Calculated properties

## BaOsO3 [Pm-3m, cubic]
r2SCAN meta-GGA results
r2SCAN full-QHA average linear CTE at 300 K: 8.6 ppm/K
fraction of the positive contribution to thermal expansion canceled by modes with negative Grüneisen parameters at 300 K (r2SCAN): 0.00 %